Formula	Space group	System	Method	Remark	Formation energy from the elements [eV per atom]
Cu2Ta	Cmcm	-	DFT-r2SCAN	-	0.14
Pd3Cu3C2	R32	-	DFT-PBEsol	-	0.35
Ti5Al2CN2	R-3m	-	DFT-HSE06	doubtful: it includes the strain energy of another functional's geometry	-1.21
C12H8AgN5Te3	C2	-	HSE06+D3(BJ)	doubtful: it includes the strain energy of another functional's geometry	0.21
Sn7Ge4C	P3m1	-	DFT (LDA)	doubtful: it includes the strain energy of another functional's geometry	0.41
OsAc2KSe6	Fm-3m	-	BEEF-vdW	doubtful	-0.74
W2NbTa3C3	P3m1	-	DFT (LDA)	doubtful: it includes the strain energy of another functional's geometry	-0.46
Pd6TiY2	P6/mmm	-	DFT-HSE06	doubtful: it includes the strain energy of another functional's geometry	-0.64
Mn5Fe2Ni7	P4/mmm	-	DFT-PBEsol	-	0.06
Bi2Ba2O5	Ima2	-	DFT (LDA)	doubtful: it includes the strain energy of another functional's geometry	-2.09
HgZnGe2P3As	P1	-	BEEF-vdW	doubtful: it includes the strain energy of another functional's geometry	-0.02
rhombohedral double perovskite BiBa2SbO6	-	-	rMS-RPBEl	-	-1.90
Ba2OHI	P-1	P-1 order with 57% unlike pairs	MACE-MPA-0 (machine-learned potential)	-	-1.86
SbGaSeTe2	R3m	-	DFT (LDA)	-	-0.20
In5FeY3	P-62m	-	DFT-HSE06	not the ground state; doubtful	-0.47
W3TaSe6Te2	P-6m2	-	OFR2	doubtful: it includes the strain energy of another functional's geometry	-0.49